- BaTiTa2O8 [C2/m]: PBEsol Debye temperature (elastic) 280.7 K
- Nb2W2CN3 [Pm]: PBEsol Debye temperature (elastic) 676.5 K
- KICl [Cm]: HSE06 Debye temperature (elastic) 96.26 K
- V2AuCu [P4/mmm]: PBEsol Debye temperature (elastic) 381.6 K
- Sb2SiO5 [Cmc21]: MACE-MPA-0+D3(BJ) (machine-learned potential) Debye temperature (elastic) 375.1 K
- K2NaLiZn2O4 [Cm]: PBEsol Debye temperature (elastic) 357.8 K
- Sc2ZnAl [P4/mmm]: HSEsol Debye temperature (elastic) 465.2 K
- Sc2BiAs [R-3m]: PBEsol Debye temperature (elastic) 280.5 K
- Cs2TiBr5I [I4mm]: PBEsol Debye temperature (elastic) 117.6 K
- TiW2C2 [Immm]: HSE06 Debye temperature (elastic) 522.0 K
- ScAgSnS3 [Cmc21]: SevenNet-0+D3(BJ) (machine-learned potential) (remark: doubtful) Debye temperature (elastic) 194.2 K
- Mg2Zn4S3Te3 [P3m1]: PBEsol Debye temperature (elastic) 244.7 K
- La4P3Sb [Cmmm]: r²SCAN Debye temperature (elastic) 299.9 K
- Rb2K2Sr3CaBi4 [Fmm2]: PBEsol Debye temperature (elastic) 117.6 K
- Zr2CO [P4/mmm]: PBEsol Debye temperature (elastic) 635.0 K
- MgAu2Al [P4/mmm]: HSE06 Debye temperature (elastic) 224.0 K
- Ta3Cr [P4/mmm]: PBEsol Debye temperature (elastic) 263.3 K
- W2NbSi6 [Fmmm]: PBEsol Debye temperature (elastic) 615.8 K
- ZnHg2O3 [Cc]: MACE-MPA-0+D3(BJ) (machine-learned potential) Debye temperature (elastic) 183.6 K
- In2BAlSb2P2 [P1]: PET-OMat-S (machine-learned potential) Debye temperature (elastic) 309.9 K
- Ca2Cd3ZnO6 [C2]: r²SCAN Debye temperature (elastic) 244.9 K
- ZrPtGe [P21/m]: PBEsol Debye temperature (elastic) 244.0 K
- TiRu7 [Cmm2]: PBEsol Debye temperature (elastic) 535.5 K
- NbAu [P4/mmm]: HISS Debye temperature (elastic) 320.7 K